When a defect pair of a tantalum atom occupying a tin lattice site and a zinc atom occupying a tin lattice site in rutile SnO2 (charge +1, spin 1, about C1 symmetry, nucleus: Sn with 6 O at 2.01 to 2.15 Å, 2.15 Å from the atom with the most spin, mean of 2 alike) is calculated with HSE (remark: the isotropic part lacks core polarization), the isotropic ¹¹⁹Sn hyperfine coupling constant A_iso is 69.1 MHz and the anisotropic ¹¹⁹Sn hyperfine coupling constant b (A∥ = a + 2b) is 2.93 MHz.